DFT results

Task: estimate the transition-state theory with Eckart tunneling on r²SCAN-D4//ωB97X-D3(BJ) result for the gas-phase protolysis Pt(CH2CHCH2)2 + CH3C(O)OH → Pt(CH2CHCH2)(CH3C(O)O) + CH3CHCH2 (remark: the same calculation in ωB97M-V missed its lab check on rates; part of the path wasn't followed, so the barrier may be higher).
Answer: log10 of the high-pressure-limit rate constant (cm³ molecule⁻¹ s⁻¹) at 100 °C -18.6, log10 of the high-pressure-limit rate constant (cm³ molecule⁻¹ s⁻¹) at 200 °C -17.9, log10 of the high-pressure-limit rate constant (cm³ molecule⁻¹ s⁻¹) at 300 °C -17.4 and log10 of the high-pressure-limit rate constant (cm³ molecule⁻¹ s⁻¹) at 400 °C -17.0

Task: estimate the HSE06 result for the F-Mn pair (F_N–Mn_Ga) in gallium mononitride (GaN) (charge -1, spin 5/2, about C1 symmetry, nucleus: N with 3 Ga at 1.89 to 1.92 Å and 1 Mn at 2.09 Å, 2.09 Å from the atom with the most spin).
Answer: isotropic hyperfine parameter A_iso of ¹⁴N 1.90 MHz, axial part b of the ¹⁴N hyperfine interaction (A∥ = a_iso + 2b) 0.43 MHz, ¹⁴N nuclear quadrupole coupling constant -1.61 MHz, η_EFG 0.26, ∫(ρ↑ − ρ↓) dV over the atom's Voronoi cell 0.062 electrons and integrated s spin density inside the atomic PAW sphere 0.003 electrons